Simulation summary

BaCo<sub>2</sub>N<sub>2</sub> [I4/mcm, tetragonal], C<sub>N</sub> defect, 1/12 substitution; optB86b-vdW (remark: doubtful: it includes the strain energy of another functional's geometry); substitutional energy 1.40 eV
Zr<sub>3</sub>Ru<sub>4</sub>Ga [R-3m, rhombohedral], Si<sub>Ga</sub> defect, 1/4 substitution; r²SCAN; substitutional energy -0.31 eV
Sc<sub>5</sub>Si<sub>6</sub> [P2/m, monoclinic], Zr<sub>Sc</sub> defect (site 2 of 3), 1/20 substitution; r²SCAN; substitutional energy -0.17 eV
alpha-quartz GeO<sub>2</sub>, Te<sub>Ge</sub> defect, 1/9 substitution; r2SCAN+rVV10; substitutional energy 3.18 eV